{"compound": "amorphous indium zinc oxide with an atomic In:Zn ratio of 1:2", "system": "Zn atom (bonded to 4 O; to 5 O without the defect; 2.33 Å from the defect) at an O vacancy holding one H (charge +1; as H on metal; the missing O was bonded to 2 In and 2 Zn; nearest metals Zn at 1.9 Å, In at 2.0 Å, Zn at 2.3 Å, In at 2.4 Å and Zn at 3.3 Å)", "method": "r2SCAN", "remark": "such values missed their lab check; a learned potential made the glass", "⁶⁷Zn quadrupole coupling C_Q (eQV_zz/h) [MHz]": 20.0, "EFG asymmetry parameter η": 0.36}
{"compound": "amorphous gallium zinc oxide with an atomic Ga:Zn ratio of 1:1", "system": "Zn atom (bonded to 4 O; 2.69 Å from the defect) at interstitial H (charge -1; as H on metal; nearest metals Zn at 1.7 Å, Zn at 1.8 Å, Zn at 2.3 Å, Zn at 2.4 Å and Zn at 2.7 Å)", "method": "HSE06 on r2SCAN geometries", "remark": "such values missed their lab check; a learned potential made the glass; usually not the lowest form at this charge; includes a lasting rearrangement of the glass", "⁶⁷Zn quadrupole coupling C_Q (eQV_zz/h) [MHz]": 13.9}